When a 2D sheet of CdCl2 is calculated with PBE, the ionization energy is 8.0 eV.

When a 2D sheet of Br6PbTi is calculated with LDA, the ionization energy is 6.8 eV.

When a 2D sheet of ordered W0.5Mo0.5Te2 is calculated with r2SCAN+SOC, the ionization energy is 4.7 eV.

We ran PBE0@PBE on a 2D sheet of ordered MgI0.5Br1.5 (remark: doubtful) and found that its ionization energy is 7.8 eV.

We ran LAK on a sheet of MoSeTe (+1.5% uniaxial strain along a shortest lattice vector) (remark: doubtful) and found that its ionization energy is 4.8 eV.

We ran HSE06 on a 2D sheet of GaS and found that its ionization energy is 6.9 eV.

We ran HSE06@PBE on a sheet of Pt4SeS7 (+2% biaxial strain in its plane) (remark: doubtful) and found that its ionization energy is 6.8 eV.

When a sheet of ZrS2 (on the lattice of TiS2) is calculated with MS2, the ionization energy is 6.1 eV.